Simulation summary

At the PET-MAD, by classical dynamics at 300 K level, N5 Sc4 Ti1 (I4/mmm, tetragonal) (temperature: 1600) shows a linear thermal expansion at 300 K in dynamics under a universal potential of 10.6 10⁻⁶/K.
At the PET-MAD, by classical dynamics at 300 K level, MnP-type IrSi (Pnma) (temperature: 1600) shows a linear thermal expansion at 300 K in dynamics under a universal potential of 7.2 10⁻⁶/K.
At the PET-MAD, by classical dynamics at 300 K level, Cu4 Sc3 Si4 (Immm, orthorhombic) (temperature: 1200) shows a linear thermal expansion at 300 K in dynamics under a universal potential of 13.6 10⁻⁶/K.
At the PET-MAD, by classical dynamics at 300 K level, ε-Cu3Sn (Pmmn, orthorhombic) (temperature: 800) shows a linear thermal expansion at 300 K in dynamics under a universal potential of 22.2 10⁻⁶/K.